Computed values

a single Cu adatom on Pt(111) with a quarter monolayer of N | transition-state theory on PBEsol with r²SCAN+rVV10's prefactor (remark: not checked against measurements; the added element's arrangement is assumed) | per-path rate constant for hopping in the lowest-barrier direction at 25 °C 8.2e+06 s⁻¹ | per-path rate constant for hopping in the lowest-barrier direction at 100 °C 1.1e+08 s⁻¹ | per-path rate constant for hopping in the lowest-barrier direction at 250 °C 2e+09 s⁻¹ | per-path rate constant for hopping in the lowest-barrier direction at 400 °C 9.9e+09 s⁻¹
a single Pb adatom on bare TiN(100) | transition-state theory on rev-vdW-DF2 with r²SCAN+rVV10's prefactor (remark: the same calculation in r2SCAN+rVV10 missed its lab check on barriers; the program warned about an electronic state) | per-path rate constant for hopping in the lowest-barrier direction at 25 °C 1000 s⁻¹ | per-path rate constant for hopping in the lowest-barrier direction at 100 °C 68000 s⁻¹ | per-path rate constant for hopping in the lowest-barrier direction at 250 °C 7.8e+06 s⁻¹ | per-path rate constant for hopping in the lowest-barrier direction at 400 °C 1.1e+08 s⁻¹
single W atom adsorbed on a pseudomorphic Ir bilayer on Ru(0001) | transition-state theory on PBEsol with r²SCAN+rVV10's prefactor (remark: not checked against measurements; the added element's arrangement is assumed) | per-path rate constant for hopping in the lowest-barrier direction at 25 °C 4.5 s⁻¹ | per-path rate constant for hopping in the lowest-barrier direction at 100 °C 1100 s⁻¹ | per-path rate constant for hopping in the lowest-barrier direction at 250 °C 560000 s⁻¹ | per-path rate constant for hopping in the lowest-barrier direction at 400 °C 1.8e+07 s⁻¹
a single Au adatom on Cu(110) under 1.5% of biaxial tension | transition-state theory on PBEsol with r²SCAN+rVV10's prefactor (remark: not checked against measurements) | per-path rate constant for hopping in the lowest-barrier direction at 25 °C 220000 s⁻¹ | per-path rate constant for hopping in the lowest-barrier direction at 100 °C 5.2e+06 s⁻¹ | per-path rate constant for hopping in the lowest-barrier direction at 250 °C 1.9e+08 s⁻¹ | per-path rate constant for hopping in the lowest-barrier direction at 400 °C 1.4e+09 s⁻¹
isolated Au adatom on Ta(110) under 3% biaxial compressive strain | transition-state theory on PBEsol with r²SCAN+rVV10's prefactor (remark: not checked against measurements) | per-path rate constant for hopping in the lowest-barrier direction at 25 °C 120000 s⁻¹ | per-path rate constant for hopping in the lowest-barrier direction at 100 °C 2.8e+06 s⁻¹ | per-path rate constant for hopping in the lowest-barrier direction at 250 °C 1.1e+08 s⁻¹ | per-path rate constant for hopping in the lowest-barrier direction at 400 °C 8e+08 s⁻¹
single gold atom on the (111) face of rhodium | transition-state theory on RPBE with PBEsol's prefactor (remark: the same calculation in r2SCAN+rVV10 missed its lab check on barriers) | per-path rate constant for hopping in the lowest-barrier direction at 25 °C 1.7e+10 s⁻¹ | per-path rate constant for hopping in the lowest-barrier direction at 100 °C 4e+10 s⁻¹